We ran r2SCAN on the (100) surface of BaCu4O4 (P4/nbm) and found that its ΔE_F* (r2SCAN) is 0.09 eV.
We ran HSEsol on barium indium bismuth phosphide (Ba24In15BiP32) (No. 1) and found that its atomic volume is 29.4 A^3/atom.
When Pb2O3 (R-3) is calculated with r2SCAN, the shallow-donor binding energy in the hydrogenic effective-mass approximation is 158.6 meV, the effective Bohr radius of a hydrogenic donor is 3.6 Å and the effective static dielectric constant seen by a point charge is 12.7.
We ran r2SCAN+rVV10 on the (10-1) face of gallium ruthenium oxide (GaRuO4) (No. 14) and found that its specific surface energy is 1.50 J m⁻².
When CuLiNi2O8V2 (No. 12) is calculated with HSE06, the calculated VBM–CBM gap is 2.79 eV.
When the (131) face of rubidium cerium gadolinium sulfide (Rb7Ce4GdS12) (No. 10) is calculated with r2SCAN, the specific surface energy is 0.33 J m⁻².
We ran r2SCAN+U+rVV10 on copper(II) chromate (CuCrO4) (No. 2) and found that its bulk modulus is 47 GPa.
When ScAu2Al intermetallic (No. 194) is calculated with revTPSS, the enthalpy of formation is -0.68 eV/atom.